First-principles data

Within r2SCAN, FeAl2 (Fddd) (remark: may be too low, without LO-TO splitting) is found to have an upper limit of the phonon spectrum of 494 cm-1. Mg2VSbO6 (R3) was studied in r2SCAN, where its square root of the per-axis mean-square displacement (MSD) of Mg at 298 K equals 0.071 Å, its square root of the per-axis mean-square displacement (MSD) of V at 298 K equals 0.057 Å, its square root of the per-axis mean-square displacement (MSD) of Sb at 298 K equals 0.051 Å and its square root of the per-axis mean-square displacement (MSD) of O at 298 K equals 0.070 Å. Within r2SCAN, BaPr2CuO5 (P4/mbm) (temperature: 600 K) is found to have a lattice thermal conductivity κL in the a direction of 1.9 W/mK, a lattice thermal conductivity along the b axis of 1.9 W/mK and a c-axis phonon thermal conductivity kph of 2.0 W/mK. Within r2SCAN+U, chromium(III) tetraphosphate (P2_1/c) (temperature: 300 K) is found to have a force from third-order IFCs as % of that from second-order IFCs at classical thermal displacements of 13, a percentage contribution of four-phonon processes to the scattering of heat-carrying phonons of 27 and a percentage contribution of tunneling to thermal conductivity of 24.